Within RPBE, Ti(0001)-supported Sn6 cluster (unreacted adsorbed state) (remark: the same calculation in r2SCAN+rVV10 missed its lab check; the slab's magnetism may be an artefact) is found to have an energy of the heaped or upright form less the flat-lying form of 0.58 eV. A Zn atom (bonded to 5 O; 2.25 Å from the defect) at interstitial H (charge +1; as a hydroxyl; nearest metals Zn at 2.2 Å, Ga at 2.3 Å, In at 2.4 Å, In at 2.6 Å and Zn at 2.7 Å) in a-InGaZnO$_{4}$ was studied in HSE06 on r2SCAN geometries (remark: such values missed their lab check; a learned potential made the glass; the sign means little, as η is near 1), where its quadrupole coupling C_Q of ⁶⁷Zn equals 21.7 MHz. Within PBEsol on r2SCAN+rVV10 geometries, a free-standing (101) film of 8 cation layers cut from polar orthorhombic (Pca21) Hf0.5Zr0.5O2 (polar axis c, Hf and Zr in alternate planes, 1×2 cell, with 1 × (OH⁻ added on the positive face and H⁺ added on the negative face) per 74 Å² cell) (remark: not checked against measurements; includes the effect of the field from its faces' net charge) is found to have an excess energy per surface area (mean of both faces, relative to the crystal and free H2O at 0 K) of 1.470 J/m², an energy relative to the bulk monoclinic (P21/c) phase and free H2O at 0 K of 477.2 meV per cation and an energy change from the bare film (per pair of charges put on the faces, taking up H2O, negative if favorable) of -3.327 eV. Within CCSD(T)//ωB97X-D3(BJ), the gas-phase dissociative electron attachment e⁻ + ZnMeI → ZnMe⁻ + I (remark: not checked against measurements) is found to have a thermochemical threshold energy at 0 K of 2.64 eV. Within r2SCAN+rVV10, polar orthorhombic (Pca21) HfO2 with Ca on 3.12% of the cation sites and compensating vacancies on 1.56% of the O sites (clamped to the polar phase's (001) plane at -3% biaxial strain, in its own lowest orientation, one quasi-random Hf31CaO63 cell) is found to have a volume per cation site of 32.74 Å³ and a mean in-plane stress (positive if tensile) of -5.4 GPa. An O atom (of a hydroxyl; neighbours Ga at 1.90 Å (which has 4 O), Zn at 2.04 Å (4 O); H at 0.981 Å; 0.98 Å from the defect) at interstitial H (charge +1; as a hydroxyl; nearest metals Ga at 2.4 Å, Zn at 2.6 Å, In at 2.6 Å, Ga at 3.1 Å and Ga at 3.5 Å) in a-In–Ga–Zn–O with cation ratio In:Ga:Zn = 1:1:4 (convolved with a 1 eV broadening function, energies calibrated on the observed peak of ZnO) was studied in r2SCAN with a full core hole (remark: not checked against measurements; a learned potential made the glass), where its peak cross-section of the O K-edge absorption (the only peak) equals 1.68 Mb. Within DFT (r2SCAN), (111) cleavage with V replacing Al atoms at the fracture plane in Al in Fm-3m, #225 (Γ_V = 3.63 nm⁻² (1 per 4 primitive 2D cells), cell charge q = 0, cleaved between atomic planes spaced by 2.30 Å) is found to have a traction (at a rigid opening of 0.25 Å) of 12.0 GPa, a traction (at a rigid opening of 0.45 Å) of 15.1 GPa, a traction (at a rigid opening of 0.51 Å) of 15.2 GPa, a traction (at a rigid opening of 0.65 Å) of 14.6 GPa, a traction (at a rigid opening of 0.9 Å) of 11.9 GPa and a traction (at a rigid opening of 1.4 Å) of 6.84 GPa. the reaction Al(CH3)3Cl* + TiCpCl2* → Ti(CH3)CpCl2* + Al(CH3)2Cl* on Al-terminated Al3Ti(110) was studied in harmonic transition-state theory on optB88-vdW//rev-vdW-DF2 (remark: the same calculation in rev-vdW-DF2 missed its lab check on barriers; only an estimate, as no saddle converged), where its log10 of the forward rate constant in s⁻¹ (200 °C, per site at unit coverages) equals -0.6, its log10 of the forward rate constant in s⁻¹ (300 °C, per site at unit coverages) equals 2.0 and its log10 of the forward rate constant in s⁻¹ (400 °C, per site at unit coverages) equals 3.8. Y,Ta-codoped polar orthorhombic HfO$_{2}$ (Pca2₁) with 6.25% Y and 6.25% Ta on the cation sites (σ = 0, single SQS configuration, Hf$_{28}$Y$_{2}$Ta$_{2}$O$_{64}$) was studied in r2SCAN+rVV10, where its effective coordination number of Y equals 6.8, its mean bond length of Y equals 2.256 Å, its effective coordination number of Hf equals 6.8, its mean bond length of Hf equals 2.132 Å, its effective coordination number of Ta equals 6.6 and its mean bond length of Ta equals 2.045 Å. Within DFT (r2SCAN), C at the Ru(0001)/TiN(001) coincidence interface (one impurity atom per 1.01 nm², near-coincidence match of 16:11 surface cells, in-plane rotation 4.3°, misfit accommodated by straining TiN 3.1% and -0.2%) (remark: this method missed its lab check; an idealized interface, with no sites tried inside the TiN) is found to have a Rice-Wang change in the work of separation per solute atom (negative if embrittling) (solute on the Ru fracture surface) of -0.85 eV and a change in the work of separation per area (solute on the Ru fracture surface) of -0.13 J/m². H$_{3}$PO$_{4}$-assisted hydrolysis of the Si–O bond in the SiO$_{2}$ cluster model Si(OSiH$_{3}$)(OH)$_{2}$-OSiH$_{3}$ in aqueous solution (1 M etchant, 3 more waters treated explicitly, associative channel) was studied in LC-ωPBE-D3(BJ)/SMD//B3LYP-D4 (remark: this method missed its lab check), where its Gibbs energy barrier at 25 °C (largest rise from the reactants or any minimum reached first) equals 83.3 kJ/mol and its log10 of the Eyring rate per bond in s⁻¹ (25 °C, 1 mol/L of etchant) equals -1.8. wurtzite-structure GaN with 12.5% cation-site occupancy by titanium and 4.17% charge-compensating metal-site vacancies (σ = 0, single SQS configuration, Ga$_{40}$Ti$_{6}$N$_{48}$) was studied in DFT (r2SCAN) (remark: not checked against measurements), where its electromechanical coupling kt² equals 2.4 %. Within hybrid DFT (HSE06), a vacancy of Zr in monoclinic ZrO2 in P21/c (net spin 0 μB at charge 0 and 1 μB at charge -1) (remark: a lower electronic state was found; one vibration describes it poorly; the host also self-traps holes; such barriers missed their lab check, and real ones can be far lower) is found to have a classical capture barrier from the configuration-coordinate curves (hole capture at charge -1) of 0.06 eV. SrAlGe in P-6m2, #187 (after r2SCAN structural relaxation) was studied in r2SCAN + spin-orbit coupling + Boltzmann transport with a constant mean free path (remark: not checked against measurements; the lattice has imaginary phonons at 295 K in one or more functionals), where its transverse orbital magnetoresistance Δρ/ρ (averaged over three axes, with field times mean free path at 100 T nm) equals 0.49 %, its transverse orbital magnetoresistance Δρ/ρ (averaged over three axes, with field times mean free path at 1000 T nm) equals 23 %, its longitudinal orbital magnetoresistance Δρ/ρ (averaged over three axes, with field times mean free path at 100 T nm) equals 0.25 % and its longitudinal orbital magnetoresistance Δρ/ρ (averaged over three axes, with field times mean free path at 1000 T nm) equals 12 %. A surface Ti atom (bonded to 8 Si, and to O of the adsorbate; level with the adsorbate-free surface's top heavy atom) beside intact adsorbed H2O2 on bare C54-TiSi2(001) (coverage 0.64 per nm²) was studied in RPBE ΔSCF on r2SCAN+rVV10 geometries (remark: its lab check passed, but had no case like this; the thin slab distorts; the surface is metastable, as it has a lower form; at best metastable, as a reacted form is lower), where its core-level Ti 2p3/2 binding-energy shift (relative to the substrate's own line) equals 0.57 eV. Within transition-state theory on rev-vdW-DF2//r2SCAN+rVV10, the reaction O-[C4H12NSi]* + Hf(NEtMe)4 → O-Hf(NEtMe)3* + [C4H12NSi]NEtMe (Hf(NEtMe)4 = tetrakis(ethylmethylamido)hafnium) at a full inhibitor layer of bis(dimethylamino)dimethylsilane (bound by SiMe2(NMe2)2 + H* → SiC4H12N* + C2H7N; 1.7 per nm²), less one molecule per cell, on amorphous HfO2 with 6.7 OH per nm² (1.19 nm² cell, gas at 10 Pa) (remark: not checked against measurements; crowded by its periodic images; from a constrained structure, not a true saddle; one patch of a glass that a learned potential made; with estimated vibrations) is found to have a log10 of the net rate per site in s⁻¹, ignoring competing reactions (150 °C) of -9.0, a log10 of the net rate per site in s⁻¹, ignoring competing reactions (250 °C) of -8.6 and a log10 of the net rate per site in s⁻¹, ignoring competing reactions (350 °C) of -8.4.